* α-molybdic oxide, interstitial Al: r2SCAN+rVV10 (remark: this charge state isn't settled) Q_Bader(Al), q = +3 2.60 e, Q_Bader(Al), q = +1 2.58 e
* (01-12) surface of α-AlF₃ at its hexacoordinate site, top Al atom (originally bonded to 6 F) carrying 1 Me2amd (the surface has 1 F fewer; Me2amd = N,N'-dimethylacetamidinate), surface unit cell of 1.92 nm²: r2SCAN+rVV10 Al Bader charge 2.64 e, sum of the Bader charges of the ligands -0.75 e, outward shift of the Al atom -0.09 Å, smallest bond length linking the aluminum atom to the surface 1.78 Å, number of remaining Al–surface bonds 5